First-principles data

Formula, Space group, Case, Functional, Remark, ΔEf [eV]
ordered Cd0.5Zn0.5Te, P-4m2, "neutral Zn vacancy defect (VZn), 32-atom cell, μi = μi(pure element)", MACE-MPA-0 (machine-learned potential), -, 1.3
KBi2, Fd-3m, "neutral K-on-Bi antisite, 24-atom cell, Bi-rich", GGA-PBEsol, "doubtful: the k-mesh, or the interpolation on it, may be too coarse", 1.3